{"formula": "[Cr(C₂H₅O₇P₂)(H₂O)₄](aq)", "case": "octahedral, quartet, ligand bound by 2 phosphoryl O, protonated at alcohol O and phosphoryl O; ligand, in any protonation state: 1-hydroxyethane-1,1-diphosphonate", "xc": "B3LYP-D4/C-PCM with no outer waters", "shortest bond length from Cr to the ligand's phosphoryl O [Å]": 1.910, "longest bond length from Cr to the ligand's phosphoryl O [Å]": 1.940, "shortest bond length from Cr to water [Å]": 2.010, "longest bond length from Cr to water [Å]": 2.056}